r²SCAN gives C1 Ga1 O1 Y1 (#166) (-4.5% uniaxial strain along [1-100]) a strain energy E_s of 24.90 meV atom⁻¹ and an axial stress under uniaxial loading (tensile positive) of -13.05 GPa.
GGA-PBEsol predicts that Cd1 Hg3 S1 Te3 (#38) (+1.6% biaxial strain in the (001) plane, other dimensions held) has a strain energy E_s of 4.655 meV atom⁻¹ and a mean in-plane stress (negative in compression) of 1.403 GPa.
MACE-MPA-0 (machine-learned potential) predicts that ordered AlP0.5Sb0.5 (#26) (+1.2% uniaxial strain along [001]) has a strain energy E_s of 1.353 meV atom⁻¹ and an axial stress under uniaxial loading (tensile positive) of 1.453 GPa.
r²SCAN gives wurtzite ZnTe (P63mc) (+1.5% uniaxial strain along [0001]) a strain energy E_s of 1.543 meV atom⁻¹ and an axial stress under uniaxial loading (tensile positive) of 1.253 GPa.
DFT-LDA predicts that palladium diselenide (#14) (-2% biaxial strain in the (001) plane) has a strain energy E_s of 13.35 meV atom⁻¹ and a mean in-plane stress (negative in compression) of -1.851 GPa.
r²SCAN predicts that Mg2CdZn3O6 (P3m1) (+1.6% biaxial strain in the (10-10) plane) has a strain energy E_s of 4.805 meV atom⁻¹ and a mean in-plane stress (negative in compression) of 4.629 GPa.
r2SCAN+D4 gives wurtzite ZnSe (P63mc) (-4.5% biaxial strain in the (10-10) plane, other dimensions held) a strain energy E_s of 49.35 meV atom⁻¹ and a mean in-plane stress (negative in compression) of -8.571 GPa.
GGA-PBEsol predicts that Al1 In1 S3 (#161) (-4.5% uniaxial strain along [0001], other dimensions held) has a strain energy E_s of 17.43 meV atom⁻¹ and an axial stress under uniaxial loading (tensile positive) of -6.572 GPa.